Calculated properties

We ran r2SCAN+rVV10 on In31NbTe16Se32 [Cm] (remark: the magnetic order is undecided) and found that its magnetic moment is 0.03 μB per atom.
When Y4In2O [P21/m] is calculated with r2SCAN+rVV10 (remark: the magnetic order is undecided), the magnetic moment is 0.04 μB per atom.